Simulation summary

Y$_2$Se$_3$ [C2/c] was studied in AM05, where its orientationally averaged effective hole mass (harmonic average) equals 0.426 m_0.

Within r2SCAN+rVV10+SOC, MgPo [F-43m] is found to have a V/N of 36.5 Å³/atom.

LaLiNaCsI$_6$ [R3] was studied in PET-OMAD-S (machine-learned potential), where its V/N equals 40.8 Å³/atom.

Within r2SCAN, PdNbHf [P4/nmm] is found to have a density of electronic states g(E) within roughly 0.4 eV on either side of the Fermi level of 0.734 states/eV per atom.

HfZr2GeO8 [Cmm2] was studied in r2SCAN, where its lowest zone-center optical phonon frequency (negative if imaginary) equals 77.96 cm^-1, its mean electronic dielectric constant ε$_∞$ equals 4.537 and its long-wavelength refractive index n$_∞$ averaged over polarisation directions equals 2.130.

Within r2SCAN, Sn$_2$AuNi [P-3m1] is found to have a density of electronic states g(E) within roughly 0.4 eV on either side of the Fermi level of 0.432 states/eV per atom, a highest Gamma-point phonon wavenumber of the calculated cell of 223.3 cm^-1 and an alloy formation enthalpy from the P63/mmc parent compounds AuSn and NiSn of -26.46 meV atom⁻¹.

As measured, unstrained AgInTe2 (I-42d) has an electronic permittivity of 6.48 (300 K, E perpendicular to [111]). As measured, unstrained AgInTe2 (chalcopyrite, I-42d) has a refractive index of 3.4. AgInTe2 [I-42m] (+1% biaxial strain in the (110) plane, other dimensions held) was studied in r2SCAN, where its lowest zone-center optical phonon frequency (negative if imaginary) equals 34.40 cm^-1, its mean electronic dielectric constant ε$_∞$ equals 7.503 and its long-wavelength refractive index n$_∞$ averaged over polarisation directions equals 2.739.

Within rSCAN, Ga2Al2Te3S3 [Cm] (remark: doubtful: it includes the strain energy of another functional's geometry) is found to have an E$_{form}$ of -0.70 eV per atom.